Q: What does r²SCAN+rVV10 give for a short-circuited TaC(111)/Al0.75Y0.25N(0001)/TaC(111) capacitor with a wurtzite film and Ta-terminated electrodes (8 cation layers, ordered alloy whose minority cations form zigzag chains, rocksalt TaC pseudomorphic to the film, single ferroelectric domain, abrupt junctions) (remark: not checked against measurements; the electrode is strained by up to 6.2%)?
A: The zero-field surface-normal polarization of the local structure at mid-thickness (layered hexagonal P6₃/mmc phase taken as P = 0) is 115.3 μC cm⁻², the D at the film center is 116.1 μC cm⁻² and the out-of-plane strain ε33 at the film's midplane (reference: bulk at the same in-plane lattice) is -0.1 %.

Q: What does r²SCAN+rVV10 give for a tetragonal P4mm BaTiO3(001) ferroelectric capacitor with V(001) electrodes under short-circuit boundary conditions (17 cation planes thick, ending in BaO, bcc V strained to fit the film, started as one domain, polarity named as it started) (remark: not checked against measurements; the electrode is strained by up to 5.9%; the film split into two opposed domains, so its polarization and field are only means; carriers spilled into the film in r2SCAN+rVV10, so barriers and fields reflect a pinned band edge, not the interface)?
A: The out-of-plane polarization of the mid-film structure, evaluated at zero field is 5.6 μC cm⁻².

Q: What does r²SCAN+rVV10 give for a shorted capacitor of polar (Pca21) Hf0.5Zr0.5O2 (001) between Ti-ended TiN(111) electrodes (8 cation planes thick, ordered alloy, rock-salt TiN strained to fit the film, abrupt single-domain model, polarization counted from cubic fluorite, with 1/2 O removed and 1/2 F added for each outermost cation at its top interface, polarized toward the top interface) (remark: not checked against measurements)?
A: The out-of-plane zero-field polarization of the structure at the film center, relative to cubic fluorite is 52.8 μC cm⁻², the D at the film center is 52.4 μC cm⁻², the out-of-plane strain ε33 at the film's midplane (reference: bulk at the same in-plane lattice) is 0.0 % and the mean out-of-plane polar shift between the cation and anion sublattices in the bulk is 0.29 angstrom.

Q: What does r²SCAN+rVV10 give for a ferroelectric Pca2_1 Hf0.5Zr0.5O2(001) film sandwiched between O-terminated RuO2(100) electrodes under short-circuit conditions (8 cation planes thick, ordered alloy, rutile RuO2 strained to fit the film, abrupt single-domain model, polarization counted from cubic fluorite, with 1/2 H added for each outermost cation at its top interface, polarized away from the top interface) (remark: not checked against measurements)?
A: The out-of-plane zero-field polarization of the structure at the film center, relative to cubic fluorite is 42.0 μC cm⁻², the out-of-plane strain ε33 at the film's midplane (reference: bulk at the same in-plane lattice) is 0.3 % and the mean out-of-plane polar shift between the cation and anion sublattices in the bulk is 0.29 angstrom.